[DFT (PBEsol)] Sn2Al3RuSc3 (space group P-62m): electronic density of states near the Fermi level (within about 0.2 eV) = 0.339 states/eV per atom, Voigt–Reuss–Hill shear modulus = 57.47 GPa, Hill Young's modulus E_H = 143.0 GPa, elastic tensor component C11 = 151.8 GPa, elastic tensor component C12 = 53.73 GPa, elastic tensor component C13 = 66.92 GPa
[DFT (r2SCAN)] MnP-type PtSi: electronic density of states near the Fermi level (within about 0.2 eV) = 0.229 states/eV per atom
[hybrid DFT (HSE06)] Zr4PdAu (space group P4/mmm): electronic density of states near the Fermi level (within about 0.2 eV) = 0.455 states/eV per atom
[DFT (PBEsol)] MoNb4, (110) film, roughly 10 Å in thickness, corresponding to a {310} face of the cubic parent: electronic density of states near the Fermi level (within about 0.2 eV) = 1.060 states/eV per atom